Formula & System & Functional & Result \\
\hline
polar Pca2₁ phase of Hf0.5Zr0.5O2 with 6.25 cat.% Ba and 12.5 cat.% Nb & 0 GPa, Hf13Zr13Nb4Ba2O64 quasirandom supercell, single configuration & r2SCAN+rVV10 & volume/cation 34.16 Å³; d_polar, anion average, referenced to fluorite sites 0.301 Å \\
antipolar Pbca phase of Hf0.5Zr0.5O2 with Ge and Ti substituted on 6.25% and 6.25% of the cation sites, respectively & 0 GPa, Hf14Zr14Ge2Ti2O64 quasirandom supercell, single configuration & r2SCAN+rVV10 & volume/cation 32.58 Å³ \\